DFT results

Task: estimate the DFT-r2SCAN result for monoclinic Ta$_2$CoSi$_2$ (space group #12).
Answer: compression modulus 230 GPa

Task: estimate the DFT-r2SCAN result for triclinic Al$_{23}$B$_{50}$ (space group #2).
Answer: surface energy γ of the lowest-energy face in its most stable termination 1.41 J/m2 and WF of the most easily formed facet in its most stable termination 4.63 eV